Computed values

* Ca₂MgPt₃Ge₄ (space group #115): r²SCAN states at the Fermi level 0.45 per eV per atom
* iodine monobromide (IBr) (space group #63): r2SCAN+rVV10 electrons per atom (filled shells, I 5p) 4.8, band centre from the valence band top (filled shells, I 5p) -1.63 eV, electrons per atom (filled shells, Br 4p) 5.1, band centre from the valence band top (filled shells, Br 4p) -2.61 eV
* Y4Mg3 (space group I4/mmm): r²SCAN log moment slope with log volume -0.15, hydrostatic bulk modulus 41.4 GPa
* Mg₁₇Al₁₁Sn (space group #8): r²SCAN states at the Fermi level 0.31 per eV per atom
* MoO(AsF₆)F₃ (space group #14): r2SCAN+rVV10 quadrupole coupling size (As) 117 MHz, highest NQR line (As) 58.4 MHz, field gradient Vzz (O) 4.02 ×10²¹ V/m², field gradient's asymmetry (O) 0.81, quadrupole coupling size (O) 2.49 MHz, highest NQR line (O) 0.678 MHz
* BaTiSiO₅ (space group #15): r2SCAN + SOC r2SCAN gap with the coupling 2.95 eV
* C10H10ClN3O2S (space group Cc): r2SCAN+rVV10 shifted to the HSE06 gap refractive index at 589 nm (nearly perpendicular to the ab plane) 1.60, refractive index at 589 nm (along b) 1.84, refractive index at 589 nm (at 4° from a) 1.95
* Ba3Cu2As4 (space group C2/m): r2SCAN+rVV10 bulk modulus 52 GPa
* Cs₂RbUF₈ (space group #119): HSE computed least direct gap 3.39 eV
* BaLa2Ti3O10 (space group Cmcm): r²SCAN nearest neighbours (Ti–O) 1.75 Å, nearest neighbours (La–O) 2.44 Å, nearest neighbours (Ba–O) 2.67 Å
* CaBi(BF₄)F₆ (space group #14): r²SCAN mean Bader basin volume (Ca) 11.5 Å³, mean Bader basin volume (Bi) 11.6 Å³, mean Bader basin volume (B) 1.0 Å³, mean Bader basin volume (F) 15.0 Å³
* FeInNpO₆ (space group #102): r2SCAN+U electrons per atom (filled shells, Np 6d) 1.6, band centre from the valence band top (filled shells, Np 6d) -3.72 eV, electrons per atom (filled shells, Np 5f) 3.5, band centre from the valence band top (filled shells, Np 5f) -1.75 eV, electrons per atom (filled shells, O 2p) 4.7, band centre from the valence band top (filled shells, O 2p) -2.55 eV
* Bi2NiInO6 (space group Pc): r2SCAN+U shifted to the HSE06 gap computed onset above band gap 0.12 eV, onset of direct absorption at 10 per μm 1.21 eV, direct absorption at 589 nm 9.2 per μm, efficiency of an ideal solar cell 0.5 μm thick by direct absorption 28.7 %
* C₁₂H₂₄Br₂CaN₆O₇ (space group #5): r2SCAN+rVV10 distance to the next valence band 0.00 eV
* Ba₅AuO (space group #15): r²SCAN nearest neighbours (Ba–O) 2.50 Å, nearest neighbours (Ba–Au) 3.20 Å
* Ti₄VSi₃ (space group #140): r²SCAN (remark: metallic, and in good metals electrons carry most of the heat) bulk over shear modulus 1.72, longitudinal sound speed 7.88 km/s, transverse sound speed 4.51 km/s, mean sound speed 5.01 km/s, Debye temperature 609 K, minimum lattice thermal conductivity 1.6 W/(m K)
* Bi₂MgO₄ (space group #135): HSE computed least direct gap 3.40 eV, computed band gap with spin-orbit coupling 3.26 eV, computed least direct gap with spin-orbit coupling 3.26 eV
* Ti₅Mn₂Ga (space group #139): r²SCAN field gradient Vzz (Mn) 1.92 ×10²¹ V/m², field gradient's asymmetry (Mn) 0.00, quadrupole coupling size (Mn) 15.3 MHz, highest NQR line (Mn) 4.59 MHz, field gradient Vzz (Ga) 4.08 ×10²¹ V/m², field gradient's asymmetry (Ga) 0.00
* YPdAs (space group Pnma): r²SCAN (remark: metallic, and in good metals electrons carry most of the heat) bulk over shear modulus 2.07, longitudinal sound speed 4.92 km/s, transverse sound speed 2.67 km/s, mean sound speed 2.97 km/s, Debye temperature 331 K, minimum lattice thermal conductivity 0.79 W/(m K)
* ScVF₇ (space group #63): r2SCAN+U elastic constant (C11) 152 GPa, elastic constant (C12) 56.6 GPa, elastic constant (C13) 111 GPa, elastic constant (C22) 106 GPa, elastic constant (C23) 49.9 GPa, elastic constant (C33) 202 GPa
* TlYCrCl6 (space group C2): r2SCAN+U+rVV10 mean electron mass 7.90 electron masses
* Mg₃CdS₄ (space group #215): r²SCAN mean Bader basin volume (Mg) 6.4 Å³, mean Bader basin volume (Cd) 20.5 Å³, mean Bader basin volume (S) 36.7 Å³
* NaTlCuCl6 (space group C2): r2SCAN+rVV10 sizes of spin moments (with spin-orbit coupling, Cu) 0.59 μB
* Li₅Ni₅Co₂O₁₂ (space group #5): r2SCAN+U net moment 0.38 μB per atom
* LaIrCuGa₅ (space group #44): r²SCAN resistivity times mean free path along worst axis 22.8 ×10⁻¹⁶ Ω m²
* La₂MnCrO₆ (space group #2): r2SCAN+U hole mass (along [110]) 0.69 m_e, hole mass (at 11° from [1−10]) 4.6 m_e, hole mass (at 11° from c) 6.1 m_e
* InCrTe₂ (space group #164): r2SCAN+rVV10 states at Fermi level with spin-orbit coupling 0.33 per eV per atom
* Ba₂MgAu₃Zn₄ (space group #115): r²SCAN states at Fermi level with spin-orbit coupling 0.45 per eV per atom
* Tl₂Ag₂HfSe₄ (space group #12): r2SCAN+rVV10 mean Bader charge (Tl) 0.57 e, mean Bader charge (Ag) 0.23 e, mean Bader charge (Hf) 2.10 e, mean Bader charge (Se) -0.93 e
* Cs₂HgOsF₆ (space group #12): r²SCAN magnetisation 0.10 T
* Sr₉CaSi₆ (space group #87): r²SCAN wavelength (dip in reflectance) 700 nm, reflectance (dip in reflectance) 37 %
* YPuO₅ (space group #15): HSE computed band gap 3.00 eV